Task: estimate the RPBE on r2SCAN geometries result for W vacancy in amorphous Ta₄₀W₃₅Si₂₅ (average over sites) (remark: not checked against measurements; a learned potential made the glass; only 2 sites gave a value; sites were chosen for an easy hop of the host's atom).
Answer: barrier for a neighbouring W atom to hop in 1.43 eV

Q: What does RPBE on r2SCAN geometries give for W vacancy in amorphous W₂C (average over sites) (remark: not checked against measurements; a learned potential made the glass; sites were chosen for an easy hop of the host's atom)?
A: The barrier for a neighbouring W atom to hop in is 0.81 eV.

Task: estimate the PBEsol on r2SCAN geometries result for W vacancy in amorphous Ni₅₅W₄₅ (average over sites) (remark: not checked against measurements; a learned potential made the glass; only 1 site gave a value; sites were chosen for an easy hop of the host's atom).
Answer: barrier for a neighbouring W atom to hop in 0.93 eV